amorphous InGaZnO4, In atom (bonded to 6 O; 3.40 Å from the defect) at interstitial H (charge -1; as a hydroxyl; nearest metals Zn at 2.3 Å, Ga at 2.3 Å, In at 2.6 Å, Ga at 2.7 Å and Ga at 3.2 Å) by HSE06 on r²SCAN geometries (remark: such values missed their lab check, which had only other elements; a learned potential made the glass; it may ionize in a larger cell; metals trap two of the electrons, and in HSE06 such forms are almost never as stable as charge +1; includes a lasting rearrangement of the glass) -> ¹¹⁵In quadrupolar coupling constant C_Q 257 MHz